Computed values

Q: What does r2SCAN give for Mg3Ag2Sn (P4/mmm, no. 123)?
A: The energy width ΔE of the hyperbolic window is 0.00 eV and the mean ε2 over 800–2500 nm (interband only, no Drude term) is 52.